ScAlO<sub>3</sub> (R-3c, No. 167), under an applied pressure of 10 GPa
functional: DFT (PBEsol)
lattice constant a: 5.059 Å
lattice constant c: 12.16 Å
density: 4.433 g/cm³
mean distance to the nearest neighbour: 1.884 Å
shortest distance from Sc to its first shell of neighbours: 2.008 Å
longest distance from Sc to its first shell of neighbours: 2.008 Å
measured: ScAlO3 (perovskite, Pnma) at ambient pressure: density 4.28 g/cm³

CsInMoS<sub>4</sub> (F-43m, No. 216)
functional: DFT (PBEsol)
hole mass (harmonic mean over directions): 0.834 m_e

hcp Ru, under biaxial strain of +2.25% in the (0001) plane, other dimensions fixed
functional: r2SCAN meta-GGA
mean distance to the nearest neighbour: 2.667 Å
shortest distance from Ru to its first shell of neighbours: 2.667 Å
longest distance from Ru to its first shell of neighbours: 2.766 Å

ordered Mg<sub>0.5</sub>Zn<sub>0.5</sub>Te (P3m1, No. 156)
functional: DFT (PBEsol)
volume: 30.6 Å³ per atom

fluorite-type NiSi<sub>2</sub>, under an applied pressure of 16 GPa
functional: r2SCAN meta-GGA
density of states within about 0.2 eV of the Fermi level: 0.254 states/eV per atom
mean Fermi velocity: 6.226 10⁵ m/s

Fe2Pt2Co3 (I4/mmm), +3% biaxial strain in the (100) plane
functional: MACE-MPA-0 (machine-learned potential)
energy relative to the unstrained cell: 26.88 meV/atom
mean in-plane stress, positive in tension: 10.74 GPa

InGaNAs (R3m, No. 160)
functional: DFT-LDA
remark: doubtful: it includes the strain energy of another functional's geometry
energy of formation: -0.19 eV per atom

ordered Ta<sub>0.5</sub>Nb<sub>0.5</sub>P (P3m1, No. 156)
functional: r2SCAN meta-GGA
density of states within about 0.4 eV of the Fermi level: 0.638 states/eV per atom